First-principles data

tetragonal KAgIn₂Se₄ (I-4)
functional: r2SCAN meta-GGA
remark: doubtful: it includes the strain energy of another functional's geometry
mixing enthalpy with respect to I-42d AgInSe₂ and I-42d KInSe₂: 57.08 meV per atom